First-principles data

According to HSE06-D3(BJ)//r2SCAN+rVV10, the reaction O-[C4H12NSi]* + MoO2Br2 → O-MoOBr2(O[C4H12NSi])* at a full inhibitor layer of bis(dimethylamino)dimethylsilane (bound by SiMe2(NMe2)2 + H* → SiC4H12N* + C2H7N; 1.8 per nm²) on amorphous Al2O3 with 7.2 OH/nm² (A = 1.11 nm² per cell) (remark: not checked against measurements; one patch of a glass that a learned potential made; the slab has a lower form) has a reaction energy (from the separated reactants to the adsorbed products) of -0.96 eV.
At the B3LYP-D4/C-PCM level, the first transition state in the aqueous cleavage of the B-N bond of B(OH)2-NHBH2 (a cluster model of boron nitride) by HF2⁻ (3 further explicit waters, etchant at 1 mol/L, associative path; at this point: B-F forms) shows a B-N distance (bond to the leaving group) of 1.487 Å, a magnitude of the imaginary frequency of 218 cm-1, a B-F distance (forming bond) of 1.858 Å and an angle between the forming bond and the bond to the leaving group of 101 degrees.
According to PBE0-D3(BJ)//ωB97X-D3(BJ), the gas-phase dissociative ionization e⁻ + ReOCl2 → ReOCl + Cl⁺ + 2 e⁻ (remark: not checked against measurements) has a thermochemical threshold energy at 0 K of 17.31 eV.
According to transition-state theory on RPBE//r2SCAN+rVV10, the reaction Si3H8(g) + H* → SiH3* + Si2H6(g) (exchange with a surface group; the molecule's Si atom gives one of its own H atoms to the leaving group, and takes the surface's) at a surface Si atom on fully strained Si0.75Ge0.25(001)-(2×1) on the Si lattice, H-covered, in-plane strain −1.0% (A = 2.36 nm² per surface cell) (remark: not checked against measurements; one random arrangement of the alloy) has a log10 of the rate of crossing the barrier in s⁻¹ (from the gas at 1 Torr, per free site, 400 °C) of -14.4, a log10 of the rate of crossing the barrier in s⁻¹ (from the gas at 1 Torr, per free site, 600 °C) of -10.6, a log10 of the rate of crossing the barrier in s⁻¹ (from the gas at 1 Torr, per free site, 800 °C) of -8.2 and a log10 of the rate of crossing the barrier in s⁻¹ (from the gas at 1 Torr, per free site, 1000 °C) of -6.6.